compound & symmetry & system & method & result \\
\hline
1T-HfS2 & P-3m1 & Re on Hf's site & r2SCAN+rVV10 & Q_Bader(Re), q = +2 1.49 e; Q_Bader(Re), q = +1 1.47 e; Q_Bader(Re), q = 0 1.39 e; Q_Bader(Re), q = -1 1.21 e; Q_Bader(Re), q = -2 1.03 e; Q_Bader(Re), q = -3 0.89 e \\
ordered Ga0.75Al0.25P & No. 215 & rhenium at the aluminum position (ReAl), alloy with an ordered atomic arrangement & r²SCAN & Q_Bader(Re), q = +2 0.73 e; Q_Bader(Re), q = +1 0.65 e; Q_Bader(Re), q = 0 0.56 e; Q_Bader(Re), q = -1 0.46 e \\